Calculated properties

compound, symmetry, system, theory, remark, substitution energy [eV]
H6AlO4Cl, "C2/c, No. 15", "substitutional Se impurity at the Cl site (SeCl), substituted fraction x = 1/4", PBE+D3(BJ), doubtful: it includes the strain energy of another functional's geometry, 3.33